Simulation summary

Calculations on an O atom (neighbours Ga at 1.82 Å (which has 4 O), Ga at 1.94 Å (3 O), Ga at 1.96 Å (5 O); 2.8 Å from the defect) at an O vacancy (charge 0; the missing O was bonded to 3 Ga; nearest metals Ga at 1.5 Å, Ga at 1.7 Å, Ga at 2.7 Å, Zn at 3.1 Å and Zn at 3.2 Å) in amorphous Ga-Zn oxide (Ga:Zn = 1:1) (1 eV broadening, energy scale calibrated to ZnO's measured peak) with r²SCAN with half a core hole (remark: not checked against measurements; a learned potential made the glass) yield a peak cross-section of the O K-edge absorption (1st of 3 peaks) of 1.28 Mb, a peak cross-section of the O K-edge absorption (2nd of 3 peaks) of 0.78 Mb and a peak cross-section of the O K-edge absorption (3rd of 3 peaks) of 0.48 Mb. Calculations on an O atom (of a hydroxyl; neighbours Zn at 1.97 Å (which has 4 O), In at 2.12 Å (4 O), In at 2.49 Å (6 O); H at 0.975 Å; 0.97 Å from the defect) at interstitial H (charge +1; as a hydroxyl; nearest metals Zn at 2.4 Å, In at 2.6 Å, In at 2.9 Å, In at 3.1 Å and Ga at 3.2 Å) in InGaZnO4 in a low-density amorphous state at 5.24 g/cm³ (broadening of 1 eV, energy axis shifted so the ZnO peak matches experiment) with r²SCAN with half a core hole (remark: not checked against measurements; a learned potential made the glass) yield a peak cross-section of the O K-edge absorption (the only peak) of 1.41 Mb.